Crystal & Space group & Case & Theory & Result & observed \\
\hline
Rh$_{16}$W$_7$PO$_{48}$ & Fmmm & no spin & r²SCAN & crystal density 8.11 g cm⁻³; cohesive energy 5.40 eV per atom; DOS at the Fermi level 0.223 per eV per atom & - \\
ZrCu$_2$P$_2$ & P$\bar{3}$m1 & - & GGA-PBEsol & crystal density 6.20 g cm⁻³; E$_{hull}$ (compound itself excluded from the hull) -36 meV/atom; DOS at the Fermi level 0.14 per eV per atom & - \\
Ti$_{32}$Ge$_4$Si$_{28}$O & P1 & no spin & r²SCAN & crystal density 4.53 g cm⁻³; cohesive energy 5.38 eV per atom; DOS at the Fermi level 0.275 per eV per atom & - \\
Mn$_2$Fe$_3$Al$_4$ & I4/mmm & no spin & r²SCAN & crystal density 6.21 g cm⁻³; cohesive energy 3.92 eV per atom; DOS at the Fermi level 1.082 per eV per atom & - \\
Pb$_2$Bi$_2$Se$_5$ & Pnma & - & r2SCAN+rVV10 & crystal density 7.67 g cm⁻³; E$_{hull}$ (compound itself excluded from the hull) 32 meV/atom; cohesive energy 3.27 eV per atom & - \\
Pt5Ge & Cmmm & - & r²SCAN & crystal density 19.05 g cm⁻³; E$_{hull}$ (compound itself excluded from the hull) 91 meV/atom; cohesive energy 5.50 eV per atom; DOS at the Fermi level 0.89 per eV per atom & - \\
TcAg$_8$Ge$_7$Si$_8$P$_{24}$ & Cm & - & r²SCAN & crystal density 4.21 g cm⁻³; E$_{hull}$ (compound itself excluded from the hull) 64 meV/atom; cohesive energy 3.73 eV per atom; DOS at the Fermi level 0.12 per eV per atom & - \\
NiAsS$_3$ & C2/m & - & r2SCAN+rVV10 & crystal density 3.95 g cm⁻³; E$_{hull}$ (compound itself excluded from the hull) 126 meV/atom; cohesive energy 3.65 eV per atom & - \\
Fe$_6$Sn$_2$Si & P$\bar{6}$2m & - & r²SCAN & crystal density 7.91 g cm⁻³; E$_{hull}$ (compound itself excluded from the hull) 239 meV/atom; cohesive energy 4.22 eV per atom; DOS at the Fermi level 0.53 per eV per atom & - \\
Fe$_2$Zn$_5$ & R$\bar{3}$m & - & r²SCAN & crystal density 7.59 g cm⁻³; E$_{hull}$ (compound itself excluded from the hull) 92 meV/atom; cohesive energy 2.32 eV per atom; DOS at the Fermi level 0.45 per eV per atom & - \\
Ag$_{40}$Au$_{15}$Hg & P1 & - & r²SCAN & crystal density 12.70 g cm⁻³; E$_{hull}$ (compound itself excluded from the hull) 12 meV/atom; cohesive energy 3.02 eV per atom; DOS at the Fermi level 0.25 per eV per atom & - \\
CdMnAl$_4$Se$_8$ & P$\bar{4}$ & - & r²SCAN & crystal density 4.20 g cm⁻³; E$_{hull}$ (compound itself excluded from the hull) 1 meV/atom; cohesive energy 3.77 eV per atom & - \\
MnInO3 & P63/mmc & - & r²SCAN & crystal density 6.27 g cm⁻³; E$_{hull}$ (compound itself excluded from the hull) -4 meV/atom; cohesive energy 4.80 eV per atom & - \\
LaIrSi3 & I4mm & - & r²SCAN & crystal density 7.60 g cm⁻³; E$_{hull}$ (compound itself excluded from the hull) -60 meV/atom; cohesive energy 5.91 eV per atom; DOS at the Fermi level 0.31 per eV per atom & - \\
MgAl2SiN4 & I-42m & - & r2SCAN+rVV10 & crystal density 3.22 g cm⁻³; E$_{hull}$ (compound itself excluded from the hull) 42 meV/atom; cohesive energy 5.67 eV per atom & - \\
SrTa4O11 & P6322 & - & r2SCAN+rVV10 & crystal density 7.87 g cm⁻³; E$_{hull}$ (compound itself excluded from the hull) -11 meV/atom; cohesive energy 7.43 eV per atom & - \\
MoAlB MAB phase & - & - & r²SCAN & crystal density 6.39 g cm⁻³; E$_{hull}$ (compound itself excluded from the hull) -44 meV/atom; DOS at the Fermi level 0.22 per eV per atom & density = 6.373 g/cm³ \\
Na$_3$BiNi$_2$O$_6$ & C2/m & - & r²SCAN & crystal density 6.04 g cm⁻³; E$_{hull}$ (compound itself excluded from the hull) -11 meV/atom; cohesive energy 4.09 eV per atom & - \\
Hg3(BO3)2 & R-3c & - & r2SCAN+rVV10 & crystal density 8.16 g cm⁻³; E$_{hull}$ (compound itself excluded from the hull) -27 meV/atom; cohesive energy 4.32 eV per atom & - \\
Pd$_4$Cu$_3$Si & I4/mmm & - & r²SCAN & crystal density 10.17 g cm⁻³; E$_{hull}$ (compound itself excluded from the hull) 31 meV/atom; cohesive energy 4.41 eV per atom; DOS at the Fermi level 0.29 per eV per atom & - \\
NiNbO$_4$ & C2/m & - & r²SCAN & crystal density 4.96 g cm⁻³; E$_{hull}$ (compound itself excluded from the hull) 61 meV/atom; cohesive energy 5.82 eV per atom; DOS at the Fermi level 0.30 per eV per atom & - \\
Rh$_{18}$Zn$_{10}$SiB$_8$ & P4/mbm & - & r²SCAN & crystal density 9.77 g cm⁻³; E$_{hull}$ (compound itself excluded from the hull) 11 meV/atom; cohesive energy 5.01 eV per atom; DOS at the Fermi level 0.25 per eV per atom & - \\
La$_2$CuSi$_3$ & Fmmm & - & r²SCAN & crystal density 5.49 g cm⁻³; E$_{hull}$ (compound itself excluded from the hull) -55 meV/atom; cohesive energy 5.10 eV per atom; DOS at the Fermi level 0.31 per eV per atom & - \\
SbO(PO$_4$) & C2/c & - & GGA-PBEsol & crystal density 4.40 g cm⁻³; E$_{hull}$ (compound itself excluded from the hull) -82 meV/atom & - \\
Y$_3$Ni$_6$Ga$_2$ & Im$\bar{3}$m & - & r²SCAN & crystal density 7.27 g cm⁻³; E$_{hull}$ (compound itself excluded from the hull) -12 meV/atom; cohesive energy 4.69 eV per atom; DOS at the Fermi level 0.64 per eV per atom & - \\
Sc$_5$In$_6$ & Immm & - & GGA-PBEsol & crystal density 6.10 g cm⁻³; E$_{hull}$ (compound itself excluded from the hull) 64 meV/atom; DOS at the Fermi level 0.80 per eV per atom & - \\
Ca$_4$Zr$_4$Ge$_7$O$_{24}$(CO$_4$) & P1 & - & r²SCAN & crystal density 4.33 g cm⁻³; E$_{hull}$ (compound itself excluded from the hull) 60 meV/atom; cohesive energy 5.91 eV per atom & - \\
In$_2$AlN$_3$ & Cmc2$_1$ & - & r²SCAN & crystal density 6.08 g cm⁻³; E$_{hull}$ (compound itself excluded from the hull) 12 meV/atom; cohesive energy 4.39 eV per atom & - \\
Sc4Se3S & Cmmm & - & r²SCAN & crystal density 4.72 g cm⁻³; E$_{hull}$ (compound itself excluded from the hull) 36 meV/atom; cohesive energy 5.22 eV per atom; DOS at the Fermi level 0.50 per eV per atom & - \\
HfRhGa & P-62m & - & r²SCAN & crystal density 11.81 g cm⁻³; E$_{hull}$ (compound itself excluded from the hull) -19 meV/atom; cohesive energy 5.78 eV per atom; DOS at the Fermi level 0.69 per eV per atom & - \\
bismuth orthoborate & P2$_1$/c & - & r²SCAN & crystal density 6.77 g cm⁻³; E$_{hull}$ (compound itself excluded from the hull) 0 meV/atom; cohesive energy 5.38 eV per atom & - \\
Ti$_{64}$Ni & P$\bar{6}$m2 & no spin & r²SCAN & crystal density 4.62 g cm⁻³; cohesive energy 4.65 eV per atom; DOS at the Fermi level 0.962 per eV per atom & - \\